- rhombohedral PbZnSeTe (space group R3m): PET-OMat-S (machine-learned potential) elastic constant C11 8.59 GPa, elastic constant C12 62.51 GPa, elastic constant C13 0.72 GPa, elastic constant C33 17.87 GPa, elastic constant C44 -40.49 GPa